Simulation summary

## LiNbO₂ (P6₃/mmc), -2% biaxial strain in the (10-10) plane
DFT-r2SCAN results
static dielectric constant: 14

## In₄NPAs₂ (P4̄2m)
DFT-PBEsol results
volume: 24 Å³/atom

## Co₄Hf₃V (Im3̄m)
DFT-HSE06 results
bulk modulus: 138 GPa

## Mg₆SeS₅ (P6̄2m)
DFT-HSE06 results
calculated band gap: 4.2 eV

## BaZnTe₂O₇ (Ama2), -3% biaxial strain in the (001) plane, other dimensions held
DFT-HSE06 results
calculated band gap: 3.9 eV

## Zn2TiGeO6 (R3)
N12 results
calculated smallest direct gap: 2.949 eV

## LiCdPS4 (I-4)
WC results
formation energy: -0.6 eV/atom

## Co₄PtNi (P6/mmm), at 3 GPa
BLYP results
density of states within about 0.2 eV of the Fermi level: 1.162 states/eV per atom
spin polarisation near the Fermi level: -78.03 %
largest spin moment on one atom: 1.729 μB

## ordered CaSe₀.₁₂₅S₀.₁₂₅Te₀.₇₅ (Pmm2)
DFT-HSE06 results
calculated band gap: 3.0 eV

## ordered HgSe₀.₂₅Te₀.₇₅ (P4̄m2)
DFT-PBEsol results
remark: metallic, and in good metals electrons carry most of the heat; the lattice part leaves out scattering by electrons, so may be too high
lowest optical phonon at the zone centre (negative if imaginary): 16.50 cm⁻¹
mean lattice thermal conductivity at 300 K: 1.052 W/(m K)
lattice thermal conductivity across the c axis at 300 K: 1.096 W/(m K)
lattice thermal conductivity along the c axis at 300 K: 0.963 W/(m K)
mean lattice thermal conductivity at 300 K with a single isotope of each element: 1.054 W/(m K)

## K₂ScRuO₆ (Fm3̄m)
r²SCAN+rVV10 results
calculated band gap: 0.0 eV

## In₃BP₄ (P4̄m2)
TM results
remark: doubtful: the gap is so narrow that the bands may be inverted
mean electron effective mass: 0.27 m_e